DFT results

With HSE06, we obtain for As on O's site in alpha-Al2O3 (space group R-3c) (charge 0, spin 1/2, about C2 symmetry) a net spin on all the Al atoms of 0.12 electrons, a net spin on all the As atoms of 0.59 electrons and a net spin on all the O atoms of 0.29 electrons.